Simulation summary

Co on Mo's site beside a vacancy of S in free-standing monolayer 2H-MoS2 / rev-vdW-DF2 / lowest-energy charge state for a mid-gap Fermi level: 0.00 e